We ran r²SCAN on Sr2Gd2O5 [R3m] and found that its density is 6.51 g/cm^3, its energy relative to the most stable decomposition products is 136 meV atom⁻¹ and its cohesive energy (E_coh) is 6.13 eV atom⁻¹.

When Mg3TiSe5 [P21/m] is calculated with r2SCAN+rVV10, the density is 4.45 g/cm^3, the energy relative to the most stable decomposition products is 32 meV atom⁻¹ and the cohesive energy (E_coh) is 4.04 eV atom⁻¹.

When Ir2S3 [Pbcn] (no spin) is calculated with r2SCAN+rVV10, the density is 10.19 g/cm^3 and the cohesive energy (E_coh) is 5.40 eV atom⁻¹. Measurements on Ir2S3 (Pbcn) find a density of 10.2 g/cm³ and a cohesive energy of 5.06 eV per atom.

When SrRu2Te5 [P21/c] is calculated with r²SCAN, the density is 7.10 g/cm^3, the energy relative to the most stable decomposition products is 66 meV atom⁻¹ and the cohesive energy (E_coh) is 3.96 eV atom⁻¹.

We ran GGA-PBEsol on VPdGe [Pnma] and found that its density is 8.79 g/cm^3, its energy relative to the most stable decomposition products is 134 meV atom⁻¹ and its DOS at EF is 0.35 per eV per atom.

When NiFe2Cl6 [P21] is calculated with r2SCAN+U+rVV10, the density is 3.36 g/cm^3 and the energy relative to the most stable decomposition products is 0 meV atom⁻¹.

When BiRhO3 [Pnma] is calculated with r²SCAN, the density is 9.82 g/cm^3, the energy relative to the most stable decomposition products is 26 meV atom⁻¹ and the cohesive energy (E_coh) is 4.32 eV atom⁻¹.

When AgPdNbO4 [Imm2] is calculated with r²SCAN, the density is 6.87 g/cm^3, the energy relative to the most stable decomposition products is 105 meV atom⁻¹ and the cohesive energy (E_coh) is 5.10 eV atom⁻¹.

We ran r2SCAN+rVV10 on MnRh3Sb4 [Pmc21] and found that its density is 8.90 g/cm^3, its energy relative to the most stable decomposition products is 70 meV atom⁻¹, its cohesive energy (E_coh) is 4.46 eV atom⁻¹ and its DOS at EF is 0.21 per eV per atom.

We ran r²SCAN on Ti4Nb2N7 [P-4m2] and found that its density is 6.10 g/cm^3, its cohesive energy (E_coh) is 6.64 eV atom⁻¹ and its DOS at EF is 0.276 per eV per atom.

When La2SiN2S2 [P-1] is calculated with r2SCAN+rVV10, the density is 5.08 g/cm^3, the energy relative to the most stable decomposition products is 165 meV atom⁻¹ and the cohesive energy (E_coh) is 6.04 eV atom⁻¹.

We ran r2SCAN+D4 on VZn2 [P6/mmm] and found that its density is 7.11 g/cm^3, its energy relative to the most stable decomposition products is 44 meV atom⁻¹ and its DOS at EF is 0.60 per eV per atom.

We ran r2SCAN+U on MnFe2IrO6 [I212121] and found that its density is 7.06 g/cm^3 and its energy relative to the most stable decomposition products is 69 meV atom⁻¹.

We ran r2SCAN+rVV10 on CrIr2O7 [Cmmm] and found that its density is 8.30 g/cm^3, its energy relative to the most stable decomposition products is 36 meV atom⁻¹, its cohesive energy (E_coh) is 5.14 eV atom⁻¹ and its DOS at EF is 0.29 per eV per atom.

When Cu3Be2O5 [P42/mmc] is calculated with r2SCAN+U, the density is 5.27 g/cm^3 and the energy relative to the most stable decomposition products is 29 meV atom⁻¹.

We ran r²SCAN on SrTiO2(TeO3) [P21] and found that its density is 4.88 g/cm^3, its energy relative to the most stable decomposition products is 46 meV atom⁻¹ and its cohesive energy (E_coh) is 5.40 eV atom⁻¹.

When LiCd2GaTe4 [I-42m] is calculated with r2SCAN+rVV10, the density is 5.26 g/cm^3, the energy relative to the most stable decomposition products is 2 meV atom⁻¹ and the cohesive energy (E_coh) is 2.78 eV atom⁻¹.

When TiNb3S6 [P6322] is calculated with r²SCAN, the density is 4.73 g/cm^3, the cohesive energy (E_coh) is 5.64 eV atom⁻¹ and the DOS at EF is 0.033 per eV per atom.

When NaAgSiF6 [P21/c] is calculated with r²SCAN, the density is 3.91 g/cm^3, the energy relative to the most stable decomposition products is 7 meV atom⁻¹ and the cohesive energy (E_coh) is 4.44 eV atom⁻¹.

When Sc3GaO4 [R-3] is calculated with r²SCAN, the density is 4.26 g/cm^3, the energy relative to the most stable decomposition products is 106 meV atom⁻¹, the cohesive energy (E_coh) is 6.48 eV atom⁻¹ and the DOS at EF is 0.07 per eV per atom.

When Zr3Ge [P42/n] is calculated with r²SCAN, the density is 6.81 g/cm^3, the energy relative to the most stable decomposition products is 8 meV atom⁻¹, the cohesive energy (E_coh) is 5.83 eV atom⁻¹ and the DOS at EF is 0.99 per eV per atom.

We ran r2SCAN+rVV10 on KTlGe2Te3 [P213] and found that its density is 5.58 g/cm^3, its energy relative to the most stable decomposition products is 100 meV atom⁻¹ and its cohesive energy (E_coh) is 3.02 eV atom⁻¹.

When NaZnAs [P4/nmm] is calculated with r²SCAN, the density is 4.48 g/cm^3, the energy relative to the most stable decomposition products is -94 meV atom⁻¹ and the cohesive energy (E_coh) is 2.35 eV atom⁻¹.

When Y2Te2S [Immm] is calculated with r2SCAN+rVV10, the density is 5.01 g/cm^3, the energy relative to the most stable decomposition products is 70 meV atom⁻¹ and the cohesive energy (E_coh) is 5.22 eV atom⁻¹.

When Sc2SnO5 [P21/c] is calculated with r²SCAN, the density is 5.29 g/cm^3, the energy relative to the most stable decomposition products is 47 meV atom⁻¹ and the cohesive energy (E_coh) is 6.26 eV atom⁻¹.

When Co8Ni3Pt5 [P4/mmm] is calculated with r²SCAN, the density is 13.58 g/cm^3, the energy relative to the most stable decomposition products is 29 meV atom⁻¹, the cohesive energy (E_coh) is 5.10 eV atom⁻¹ and the DOS at EF is 0.69 per eV per atom.

When AgSbTeS [R3m] is calculated with vdW-DF3-opt2, the density is 6.65 g/cm^3 and the energy relative to the most stable decomposition products is 48 meV atom⁻¹.

We ran r²SCAN on CaTiSi2Se6 [R3] and found that its density is 3.96 g/cm^3, its energy relative to the most stable decomposition products is 48 meV atom⁻¹ and its cohesive energy (E_coh) is 4.17 eV atom⁻¹.

When In13P11S3 [Cc] is calculated with r2SCAN+rVV10, the density is 4.59 g/cm^3, the energy relative to the most stable decomposition products is 19 meV atom⁻¹ and the cohesive energy (E_coh) is 3.47 eV atom⁻¹.

We ran r2SCAN+U on NiIr2O5 [Cmcm] and found that its density is 9.13 g/cm^3 and its energy relative to the most stable decomposition products is 288 meV atom⁻¹.

We ran r2SCAN+rVV10 on LaMg2AsS5 [P-1] and found that its density is 3.77 g/cm^3, its energy relative to the most stable decomposition products is 54 meV atom⁻¹ and its cohesive energy (E_coh) is 4.40 eV atom⁻¹.

When SrPtAs [P63/mmc] is calculated with r²SCAN, the density is 8.36 g/cm^3, the energy relative to the most stable decomposition products is 15 meV atom⁻¹, the cohesive energy (E_coh) is 4.60 eV atom⁻¹ and the DOS at EF is 0.63 per eV per atom.